crystal, case, method, remark, mean ICOHP per I–Ag bond for I adsorbed in an fcc hollow and coordinated to 3 Ag [eV], average I-Ag bond order (ICOBI) for added I at an fcc hollow site bonded to 3 Ag
"initially bare Ag(111), after adsorbing 1.2 I per nm²", 0.86 nm² cell, r²SCAN+rVV10, from a provisional projection, -0.92, 0.17